At the r2SCAN level, NiFeTi4 (010) [No. 65] (14.3 Å film) (remark: doubtful) shows a net spin moment of 0.21 Bohr magnetons per atom.
According to r2SCAN, Ni5Cr (101) [No. 123] (9.5 Å film) (remark: doubtful: the cells may be in different spin or electronic states, so their differences needn't come from the stated change) has a net spin moment of 0.61 Bohr magnetons per atom.
According to r2SCAN, the (010) surface of CoCu5Al4 [C2/m] (5.9 Å film) has a net spin moment of 0.14 Bohr magnetons per atom.
At the r2SCAN level, a two-dimensional structure of Pt4VS3Se7 [No. 8] (1 layer) shows a net spin moment of 0.07 Bohr magnetons per atom.
At the LDA level, VMgN2 (11-20) [No. 166] (5.8 Å film) shows a net spin moment of 0.00 Bohr magnetons per atom.
According to rVV10, a two-dimensional structure of Sn4VSe10 [No. 12] (2 layers) (remark: doubtful: the cells may differ in a second way, such as a distortion that only some of them made, so their differences needn't come from the stated change) has a net spin moment of 0.03 Bohr magnetons per atom.
At the WC level, Ni3CoFe2 (010) [No. 65] (10.4 Å film) shows a net spin moment of 1.55 Bohr magnetons per atom.
According to HSE06, Ag2TbSi2 [No. 139] has a net spin moment of 1.21 Bohr magnetons per atom.
According to HSE06, the (110) surface of Hf2FeCu [P4/mmm] (6.6 Å film) has a net spin moment of 0.12 Bohr magnetons per atom.
According to PBEsol, a (10-10)-oriented slab of NiCo5Fe6 (about 10 Å thick ({211} on the underlying cubic axes)) has a net spin moment of 2.15 Bohr magnetons per atom.
According to PBEsol, CoRu2 (0001) [No. 164] (18.9 Å film) has a net spin moment of 0.34 Bohr magnetons per atom.
According to r2SCAN, GaRuMnNb [No. 216] has a net spin moment of 0.25 Bohr magnetons per atom.